Simulation summary

PBEsol on HSE06 geometries gives an interstitial Nb atom (Nbᵢ) in Si (silicon) (charge +1, spin 1, about C3v symmetry, nucleus: Si with 4 Si at 2.35 to 2.44 Å and 1 Nb at 2.75 Å, 2.75 Å from the atom with the most spin, mean of 3 alike) (remark: sensitive to the k-mesh) a ∫(ρ↑ − ρ↓) dV over the atom's Voronoi cell of 0.089 electrons.